First-principles data

Na₂CS₃ in C2/c by r2SCAN => average self-force constant of Na 29 N/m, average self-force constant of C 389 N/m, average self-force constant of S 177 N/m
MgCrV(PO₄)₂F₂ in P1̄ by r2SCAN+U => average self-force constant of Mg 185 N/m, average self-force constant of Cr 415 N/m, average self-force constant of V 330 N/m, average self-force constant of P 1004 N/m, average self-force constant of O 363 N/m, average self-force constant of F 145 N/m
NbCoGe in Pnma by r2SCAN => average self-force constant of Nb 194 N/m, average self-force constant of Co 177 N/m, average self-force constant of Ge 244 N/m
Cs2MnF6 in Fm-3m by r2SCAN+U => average self-force constant of Cs 33 N/m, average self-force constant of Mn 665 N/m, average self-force constant of F 135 N/m
CdGa₂SnAs₄ in I4̄2m by r2SCAN+rVV10 => average self-force constant of Cd 106 N/m, average self-force constant of Ga 134 N/m, average self-force constant of Sn 176 N/m, average self-force constant of As 161 N/m
CaB2O2(OH)4 in C2/c by r2SCAN => average self-force constant of Ca 120 N/m, average self-force constant of H 273 N/m, average self-force constant of B 525 N/m, average self-force constant of O 443 N/m
L10 FePd in P4/mmm by r2SCAN => average self-force constant of Fe 108 N/m, average self-force constant of Pd 163 N/m
CsTiF₄ in P4/nmm by r2SCAN+U => average self-force constant of Cs 34 N/m, average self-force constant of Ti 356 N/m, average self-force constant of F 107 N/m
AlGeSe in R3̄m by r2SCAN+rVV10 => average self-force constant of Al 151 N/m, average self-force constant of Ge 211 N/m, average self-force constant of Se 119 N/m
NiTe in R3̄m by r2SCAN+rVV10 => average self-force constant of Ni 139 N/m, average self-force constant of Te 138 N/m
Ba2MoO5 in Pna21 by r2SCAN => average self-force constant of Ba 99 N/m, average self-force constant of Mo 659 N/m, average self-force constant of O 188 N/m
KPrTe₂ in R3̄m by r2SCAN+rVV10 => average self-force constant of K 30 N/m, average self-force constant of Pr 92 N/m, average self-force constant of Te 70 N/m
CaMg₂ZnF₈ in Cmmm by r2SCAN => average self-force constant of Ca 193 N/m, average self-force constant of Mg 177 N/m, average self-force constant of Zn 172 N/m, average self-force constant of F 111 N/m
orthorhombic TiNiSi by r2SCAN => average self-force constant of Ti 182 N/m, average self-force constant of Ni 174 N/m, average self-force constant of Si 227 N/m
YAlTiO₅ in Pbam by r2SCAN => average self-force constant of Y 210 N/m, average self-force constant of Al 320 N/m, average self-force constant of Ti 482 N/m, average self-force constant of O 237 N/m
Hf₂O(PO₄)₂ in Cmce by r2SCAN => average self-force constant of Hf 406 N/m, average self-force constant of P 1036 N/m, average self-force constant of O 354 N/m
Zn₄SeS₃ in R3m by r2SCAN => average self-force constant of Zn 108 N/m, average self-force constant of Se 161 N/m, average self-force constant of S 150 N/m
YOF in Pnma by r2SCAN => average self-force constant of Y 257 N/m, average self-force constant of O 197 N/m, average self-force constant of F 83 N/m
SrCu₂(TeO₃)₂Cl₂ in P2₁ by r2SCAN => average self-force constant of Sr 83 N/m, average self-force constant of Cu 203 N/m, average self-force constant of Te 453 N/m, average self-force constant of Cl 51 N/m, average self-force constant of O 216 N/m
K₂Se₃ in Cmc2₁ by r2SCAN+rVV10 => average self-force constant of K 31 N/m, average self-force constant of Se 89 N/m
InGeSe in R3̄m by r2SCAN+rVV10 => average self-force constant of In 133 N/m, average self-force constant of Ge 174 N/m, average self-force constant of Se 114 N/m
D019 Fe₃Sn by r2SCAN => average self-force constant of Fe 117 N/m, average self-force constant of Sn 157 N/m
GaVF₆ in R3̄ by r2SCAN+U => average self-force constant of Ga 352 N/m, average self-force constant of V 398 N/m, average self-force constant of F 142 N/m
K₂Fe(SO₄)F₃ in Pbcn by r2SCAN+U => average self-force constant of K 36 N/m, average self-force constant of Fe 323 N/m, average self-force constant of S 1233 N/m, average self-force constant of O 363 N/m, average self-force constant of F 106 N/m
Rb₂SnSi₃O₉ in P6₃/m by r2SCAN => average self-force constant of Rb 38 N/m, average self-force constant of Sn 465 N/m, average self-force constant of Si 752 N/m, average self-force constant of O 332 N/m
Mg₁₄CoFeO₁₆ in P4/mmm by r2SCAN+U => average self-force constant of Mg 187 N/m, average self-force constant of Co 201 N/m, average self-force constant of Fe 195 N/m, average self-force constant of O 193 N/m
Cu₂ZnTiS₄ in I4̄2m by r2SCAN => average self-force constant of Cu 70 N/m, average self-force constant of Zn 97 N/m, average self-force constant of Ti 248 N/m, average self-force constant of S 152 N/m
BaCa4Co2N4 in P4/ncc by r2SCAN => average self-force constant of Ba 67 N/m, average self-force constant of Ca 113 N/m, average self-force constant of Co 234 N/m, average self-force constant of N 166 N/m
Ca3Mg2Cu2P4 in P-3m1 by r2SCAN => average self-force constant of Ca 76 N/m, average self-force constant of Mg 117 N/m, average self-force constant of Cu 79 N/m, average self-force constant of P 126 N/m
AgCd2InS4 in I-42m by r2SCAN+rVV10 => average self-force constant of Ag 47 N/m, average self-force constant of Cd 97 N/m, average self-force constant of In 164 N/m, average self-force constant of S 132 N/m
DyBi₂O₄I in P4/mmm by r2SCAN => average self-force constant of Dy 178 N/m, average self-force constant of Bi 205 N/m, average self-force constant of O 149 N/m, average self-force constant of I 43 N/m
SrMnIrO₆ in P312 by r2SCAN+U => average self-force constant of Sr 94 N/m, average self-force constant of Mn 417 N/m, average self-force constant of Ir 730 N/m, average self-force constant of O 225 N/m